PBEsol run on ThSb2 (P4/nmm, No. 129) finished: resistivity at 300 K = 18.6 μΩ cm
PBEsol run on LiBi2 (Fm-3m, No. 225) finished: resistivity at 300 K = 14.8 μΩ cm